Al4PAsSb2 (P-4m2) was studied in PBEsol, where its mean atomic volume equals 25.2 Å³/atom.